Q: What does r2SCAN+rVV10 give for amorphous As46Ge20Se34 (remark: a learned potential made the glass; this method failed its lab check; its conductivities tend to be low)?
A: The harmonic (Allen-Feldman) thermal conductivity at 100 K is 0.142 W/mK, the harmonic (Allen-Feldman) thermal conductivity at 150 K is 0.152 W/mK, the harmonic (Allen-Feldman) thermal conductivity at 200 K is 0.156 W/mK, the harmonic (Allen-Feldman) thermal conductivity at 250 K is 0.159 W/mK, the harmonic (Allen-Feldman) thermal conductivity at 400 K is 0.161 W/mK and the harmonic (Allen-Feldman) thermal conductivity at 500 K is 0.162 W/mK.

Task: estimate the r2SCAN+rVV10 result for amorphous Hf93Al7 oxide (remark: a learned potential made the glass; this method failed its lab check; its conductivities tend to be low).
Answer: harmonic (Allen-Feldman) thermal conductivity at 100 K 0.421 W/mK, harmonic (Allen-Feldman) thermal conductivity at 150 K 0.584 W/mK, harmonic (Allen-Feldman) thermal conductivity at 200 K 0.712 W/mK, harmonic (Allen-Feldman) thermal conductivity at 250 K 0.806 W/mK, harmonic (Allen-Feldman) thermal conductivity at 400 K 0.961 W/mK and harmonic (Allen-Feldman) thermal conductivity at 500 K 1.01 W/mK